Calculated properties

- LiScF4 (Pbcn): diffusion Monte Carlo on cohesion (with LDA's fixed nodes) diffusion Monte Carlo cohesive energy 5.444 eV atom⁻¹
- cubic double perovskite AlO6SbSr2: diffusion Monte Carlo on cohesion (with LDA's fixed nodes) diffusion Monte Carlo cohesive energy 5.48 eV atom⁻¹
- K4Na2O6Te (P2_1/c): diffusion Monte Carlo on cohesion (with LDA's fixed nodes) diffusion Monte Carlo cohesive energy 3.42 eV atom⁻¹
- Ba3I2S4 (C2/c): diffusion Monte Carlo on cohesion (with LDA's fixed nodes) diffusion Monte Carlo cohesive energy 4.11 eV atom⁻¹
- BaMg2Sb2 (P-3m1): diffusion Monte Carlo on cohesion (with LDA's fixed nodes) diffusion Monte Carlo cohesive energy 3.00 eV atom⁻¹
- AlAs4Ca3Na3 (P6_3mc): diffusion Monte Carlo on cohesion (with LDA's fixed nodes) diffusion Monte Carlo cohesive energy 3.21 eV atom⁻¹
- BaF6Si (R-3m): diffusion Monte Carlo on cohesion (with LDA's fixed nodes) diffusion Monte Carlo cohesive energy 5.39 eV atom⁻¹
- O12Y4Zr3 (P-1): diffusion Monte Carlo on cohesion (with LDA's fixed nodes) diffusion Monte Carlo cohesive energy 7.52 eV atom⁻¹
- AlSe3Si (P-31m): diffusion Monte Carlo on cohesion (with LDA's fixed nodes) diffusion Monte Carlo cohesive energy 3.94 eV atom⁻¹
- orthorhombic Ba2SiO4 (Pnma): diffusion Monte Carlo on cohesion (with LDA's fixed nodes) diffusion Monte Carlo cohesive energy 6.05 eV atom⁻¹
- CaClO2Sb (P2_1/m): diffusion Monte Carlo on cohesion (with LDA's fixed nodes) diffusion Monte Carlo cohesive energy 4.60 eV atom⁻¹
- Al2MgSe4 (I-4): diffusion Monte Carlo on cohesion (with LDA's fixed nodes) diffusion Monte Carlo cohesive energy 3.95 eV atom⁻¹
- KClO2 (Cmcm): diffusion Monte Carlo on cohesion (with LDA's fixed nodes) diffusion Monte Carlo cohesive energy 2.58 eV atom⁻¹
- rocksalt FNa (Fm-3m): diffusion Monte Carlo on cohesion (with LDA's fixed nodes) diffusion Monte Carlo cohesive energy 3.99 eV atom⁻¹ [experiment: cohesive energy = 182 kcal/mol, or 3.95 eV per atom]
- Mg6Se5S (C2/m): diffusion Monte Carlo on cohesion (with LDA's fixed nodes) diffusion Monte Carlo cohesive energy 3.61 eV atom⁻¹
- NaC2H3N4·2H2O (P-1): diffusion Monte Carlo on cohesion (with LDA's fixed nodes) diffusion Monte Carlo cohesive energy 4.13 eV atom⁻¹
- NP3Sr6 (Ia-3): diffusion Monte Carlo on cohesion (with LDA's fixed nodes) diffusion Monte Carlo cohesive energy 3.46 eV atom⁻¹
- KO6SbTe (P-31c): diffusion Monte Carlo on cohesion (with LDA's fixed nodes) diffusion Monte Carlo cohesive energy 3.90 eV atom⁻¹
- Ba2Se4Si (P2_1/m): diffusion Monte Carlo on cohesion (with LDA's fixed nodes) diffusion Monte Carlo cohesive energy 4.41 eV atom⁻¹
- HO3RbSe (P-1): diffusion Monte Carlo on cohesion (with LDA's fixed nodes) diffusion Monte Carlo cohesive energy 3.65 eV atom⁻¹
- cubic Ca3N2: diffusion Monte Carlo on cohesion (with LDA's fixed nodes) diffusion Monte Carlo cohesive energy 3.85 eV atom⁻¹
- AsCaNaO4 (Pnma): diffusion Monte Carlo on cohesion (with LDA's fixed nodes) diffusion Monte Carlo cohesive energy 4.77 eV atom⁻¹
- chalcopyrite As2CdSi: diffusion Monte Carlo on cohesion (with LDA's fixed nodes) diffusion Monte Carlo cohesive energy 3.04 eV atom⁻¹
- O9Te4 (R-3): diffusion Monte Carlo on cohesion (with LDA's fixed nodes) diffusion Monte Carlo cohesive energy 3.47 eV atom⁻¹
- MgBeSi2P4 (I-4): diffusion Monte Carlo on cohesion (with LDA's fixed nodes) diffusion Monte Carlo cohesive energy 3.89 eV atom⁻¹
- SrAl4O7 (C2/c): diffusion Monte Carlo on cohesion (with LDA's fixed nodes) diffusion Monte Carlo cohesive energy 6.31 eV atom⁻¹
- alpha-O2Te: diffusion Monte Carlo on cohesion (with LDA's fixed nodes) diffusion Monte Carlo cohesive energy 3.50 eV atom⁻¹ [experiment: cohesive energy = 241.8 kcal/mol]
- NaSrAsO4 (P61): diffusion Monte Carlo on cohesion (with LDA's fixed nodes) diffusion Monte Carlo cohesive energy 4.67 eV atom⁻¹
- As2Se2Te (C2/m): diffusion Monte Carlo on cohesion (with LDA's fixed nodes) diffusion Monte Carlo cohesive energy 2.64 eV atom⁻¹
- AlAs2K2Na (Ibam): diffusion Monte Carlo on cohesion (with LDA's fixed nodes) diffusion Monte Carlo cohesive energy 2.76 eV atom⁻¹
- BeCsScSe3 (Cmcm): diffusion Monte Carlo on cohesion (with LDA's fixed nodes) diffusion Monte Carlo cohesive energy 4.22 eV atom⁻¹
- Ba2SiSe3S (P21/m): diffusion Monte Carlo on cohesion (with LDA's fixed nodes) diffusion Monte Carlo cohesive energy 4.48 eV atom⁻¹